DFT results

Formula	Space group	Case	Method	Result
La2Al3GeH2	P1, No. 1	element: H	r²SCAN	avg. E_bind of H in the lattice 0.30 eV per atom; (V_filled − V_empty)/V_empty for H insertion -0.1 %; energy above the convex hull of competing phases for the host emptied of all hydrogen 0.0 meV/atom; absolute value of the relative volume change upon uptake of its hydrogen 0.1 %; average H binding energy 0.30 eV
SrAlGeH	P3m1, No. 156	element: H	r²SCAN	avg. E_bind of H in the lattice 0.78 eV per atom; (V_filled − V_empty)/V_empty for H insertion 1.7 %; energy above the convex hull of competing phases for the host emptied of all hydrogen -2 meV/atom; absolute value of the relative volume change upon uptake of its hydrogen 1.7 %; average H binding energy 0.78 eV
GdPd3H	P4mm, No. 99	-	r²SCAN	avg. E_bind of H in the lattice -0.09 eV per atom; (V_filled − V_empty)/V_empty for H insertion 3.7 %; energy above the convex hull of competing phases for the host emptied of all hydrogen -157 meV/atom; E_hull after complete H extraction -157 meV/atom; average H binding energy -0.09 eV
Th2AlH4	I4/mcm, No. 140	-	r²SCAN	avg. E_bind of H in the lattice 0.70 eV per atom; (V_filled − V_empty)/V_empty for H insertion 12.2 %; energy above the convex hull of competing phases for the host emptied of all hydrogen -6 meV/atom; E_hull after complete H extraction -6 meV/atom; average H binding energy 0.70 eV